Simulation summary

chlorine incorporated in place of oxygen in an amorphous Ga-Zn-O network (Ga-to-Zn ratio of 1 to 5), original O-site coordination: 1 Ga + 3 Zn at 1.82, 1.94, 2.07 and 2.11 Å, respectively
functional: HISS
remark: a learned potential made the glass; not checked against measurements; one site in one model
reaction energy of filling the O vacancy (negative if favourable) (from ½Cl2, charge 0 when empty and +1 when filled, Fermi level at the conduction band minimum): -0.96 eV
reaction energy of filling the O vacancy (negative if favourable) (from ½Cl2, charge +2 when empty and +1 when filled, Fermi level at the conduction band minimum): -2.45 eV

F on O's site in amorphous In-Ga oxide (In:Ga = 1:5), at an O site originally bonded to Ga at 1.87 Å, Ga at 1.89 Å, In at 2.13 Å
functional: DD-PBE0
remark: a learned potential made the glass; not checked against measurements; one site in one model
reaction energy of filling the O vacancy (negative if favourable) (from ½F2, charge 0 when empty and +1 when filled, Fermi level at the conduction band minimum): -3.98 eV

N occupying the oxygen site in a-InGaZnO₄, oxygen site, nearest neighbors in the defect-free cell: Ga 1.89 Å, Zn 2.07 Å, In 2.13 Å, Zn 2.15 Å
functional: r2SCAN
remark: a learned potential made the glass; not checked against measurements, and a related check on crystals missed; one site in one model
reaction energy of filling the O vacancy (negative if favourable) (from ½N2, charge 0 when empty and -1 when filled, Fermi level at the conduction band minimum): 0.65 eV
reaction energy of filling the O vacancy (negative if favourable) (from ½N2, charge +2 when empty and -1 when filled, Fermi level at the conduction band minimum): 1.49 eV

F on O's site in amorphous In-Zn oxide (In:Zn = 1:3), at an O site originally bonded to Zn at 2.02 Å, In at 2.11 Å, In at 2.11 Å, In at 2.45 Å
functional: HISS
remark: a learned potential made the glass; not checked against measurements; one site in one model
reaction energy of filling the O vacancy (negative if favourable) (from ½F2, charge 0 when empty and +1 when filled, Fermi level at the conduction band minimum): -4.87 eV
reaction energy of filling the O vacancy (negative if favourable) (from ½F2, charge +2 when empty and +1 when filled, Fermi level at the conduction band minimum): -4.43 eV